First-principles data

| Formula | Space group | Method | Remark | Formation energy [eV/atom] |
|---|---|---|---|---|
| Zn3Cd4BeTe8 | Pm | r2SCAN | doubtful: it includes the strain energy of another functional's geometry | -0.50 |